Computed values

[a mean-field microkinetic model on optB88-vdW//rev-vdW-DF2 (worse than guessing on published processes)] thermal ALD of Mo on Mo(110) from Mo(PhMe)2, then O2, then NH3, doses: 10 Pa for 2 s then 100 Pa for 10 s then 100 Pa for 10 s, with 5 s purges (remark: this model missed its lab check; depends on steps whose barriers are unknown; the model has no sink for the precursor's carbon, so any that stays limits growth; saturation is unsure, as dense layers rebuild the surface; self-limited growth): net per-cycle Mo growth at 400 °C = 1.7 atoms/nm²